formula; case; method; remark; per-cell infrared absorption intensity for light polarized normal to the surface [km/mol]
hydroxylated m-HfO₂(-111) (2.3 terminal OH and 2.3 μ-OH per nm²); band of the O-H stretch of OH bonded to two Hf (one mode per cell) at the reacting site after the step O-H* + SiMe3(NMe2) → O-SiMe3* + HNMe2, cell covering 1.3 square nanometres; r2SCAN+rVV10; "not checked against measurements; the product may have lower forms"; 3.4